When NaCl-type thorium monosulfide is calculated with r2SCAN meta-GGA, the shear modulus is 41 GPa and the Young's modulus is 110 GPa. We ran r2SCAN meta-GGA on the (221) surface of Pd3Ag5 [Cmmm] and found that its work function is 4.69 eV. When a dilute Y impurity in ScHf3N [Pmn21] is calculated with r2SCAN meta-GGA, the heat of solution of Y is 0.53 eV, the heat of solution of Y at saturation is 0.53 eV and the change of volume by one atom of Y is 5.5 Å³. When the (010) YZr2Sn surface [Cmcm] is calculated with r2SCAN+rVV10, the surface energy is 0.95 J/m2.